DFT results

interstitial C near the interfaces of SiO₂ on 4H-SiC(0001) and (000-1), 2.1 Å into the amorphous SiO2 from interface 1, the Si face, (0001), of 4H-SiC against SiO2, bonded to 1 O at charge +2, bonded to 1 H + 1 O + 1 Si at charge -1 by hybrid DFT (HSE06) (remark: one site in one model; its rebonding leaves an atom further out short of a bond; the defect moves or rebonds away from this site; its depth differs with its charge; this method missed its lab check; includes rebonding) -> configuration-coordinate difference ΔQ between the +2 and 0 charge states 15.3 amu^½ Å
a-HfO₂-coated a-InGaZnO₄, Hf atom (bonded to 6 O at 2.02 to 2.35 Å; bonded to the added O; 0.5 Å into the amorphous HfO2 from the interface) at interstitial O (charge 0; 0.5 Å into the amorphous HfO2 from the interface) in a stack by PBEsol ΔSCF on HSE06 geometries (remark: atoms' shifts narrowly missed their lab check; one small model of the interface; the frozen core made Hf's shifts 21% too large in test molecules) -> E_B(Hf 4f, with defect) − E_B(Hf 4f, same atom without defect) -0.12 eV, initial-state component of the Hf 4f CLS vs. the same atom in the defect-free cell -0.11 eV, core-hole screening contribution to the Hf 4f shift with respect to the same atom in the absence of the defect -0.01 eV
monoclinic HfO2 [P21/c], F on O's site next to S on O's site, charge 0, spin 1/2, on the O site with 3 Hf at a mean 2.08 Å and the O site with 3 Hf at a mean 2.08 Å, about C1 symmetry, nucleus: Hf with 7 O at 2.05 to 2.27 Å, 3.49 Å from the atom with the most spin by r2SCAN on HSE06 geometries (remark: hardly checked against measurements for such a metal; this charge is never the stable one; the orbital term is left out, and may be large; the isotropic part lacks core polarization) -> isotropic hyperfine coupling constant of ¹⁷⁷Hf 6.80 MHz, ¹⁷⁷Hf anisotropic hyperfine parameter b (A∥ = a + 2b) -0.37 MHz
baddeleyite (zirconium oxide), Zn_Zr, spin magnetic moments of 1 and 0 μB in charge states -1 and -2, respectively by DD-r2SCAN (remark: one charge is never the lowest (negative U); the host also self-traps holes; such values missed their lab check) -> vertical emission energy for radiative hole capture at charge state -2 0.33 eV, vertical hole photoionization energy of the defect in charge state -1 2.96 eV
Te-doped In₂O₃ (Ia-3, 9.5×10²⁰ cm⁻³, 3.12% of In sites substituted), charge-neutral periodic doping, site bonded to 6 oxygen atoms, cell fixed to the undoped r2SCAN lattice, dopant site symmetry 3, no spin-orbit interaction by DFT (r2SCAN) (remark: not checked against measurements; another form is close in energy, and other methods may prefer it) -> E_F relative to the CB edge (undoped host, rigid bands, equal number of added electrons) 1.207 eV, N(E_F) of the undoped host with rigid bands filled to the same electron concentration 1.6e+21 per eV per cm³
NbAl3 [I4/mmm], Bi migration by the vacancy mechanism, on Al's site, paired with a vacancy of Al, rich limits set by the pure elements or spontaneous vacancies, ignoring other compounds by RPBE on r2SCAN geometries (remark: the same calculation in r2SCAN missed its lab check; diffusion in real samples may be far faster) -> activation energy for diffusion including vacancy formation in the niobium-rich limit 1.74 eV, activation energy for diffusion including vacancy formation in the aluminum-rich limit 2.29 eV
copper dialuminide [I4/mcm], interstitial N paired with Mn substituting for Cu, θ-phase supercell with 96 lattice sites by PBEsol on rescaled r2SCAN geometries (remark: not checked against measurements; the functionals find different magnetic states; may not be converged with the k-mesh) -> binding energy (most stable structure identified, positive for attraction and negative for repulsion) 0.055 eV
molybdenum [Im3̄m], decohesion at a (100) layer of manganese atoms substituting for molybdenum, 2.52 Mn atoms/nm² (1 per 4 primitive surface cells), charge-neutral supercell, cleaved between atomic layers 1.58 Å apart by RPBE on rescaled r2SCAN geometries (remark: not checked against measurements; may be of another magnetic state) -> energy per unit cross-sectional area to cleave into two relaxed surfaces 5.55 J/m2